DFT results

Calculations on the Si vacancy near the interface of a SiO2 layer on 4H-SiC(1-100) (interface 1, 3.7 Å deep in SiC (4H polytype), site with C coordination number 4) with HSE (remark: one site in one model; the defect moves or rebonds away from this site; this method missed its lab check) yield a vertical +2-to-+1 level measured from the valence band maximum of 4H-SiC of 1.57 eV, a lattice relaxation energy following the vertical +2 → +1 transition of 0.37 eV, a vertical +1-to-+2 level measured from the valence band maximum of 4H-SiC of 0.81 eV, a lattice relaxation energy following the vertical +1 → +2 transition of 0.38 eV and a configuration coordinate displacement ΔQ for the +2/+1 transition of 0.9 amu^½ Å.